Calculated properties

Within RPBE//r²SCAN+rVV10, an inhibitor layer of chlorotrimethylsilane (bound by SiMe3Cl → SiC3H9* + Cl*) on Cu(111) (clean surface) (lateral cell area: 1.48 nm²) (remark: r2SCAN+rVV10 missed its lab check on layers' densities and losses; this layer may not form) is found to have a reaction energy per molecule for raising the grafting density from 0 to 0.7 nm⁻² of 0.78 eV, a reaction energy per molecule for raising the grafting density from 0.7 to 1.3 nm⁻² of 0.89 eV, a reaction energy per molecule for raising the grafting density from 1.3 to 2 nm⁻² of 0.95 eV and a reaction energy per molecule for raising the grafting density from 2 to 2.7 nm⁻² of 3.82 eV.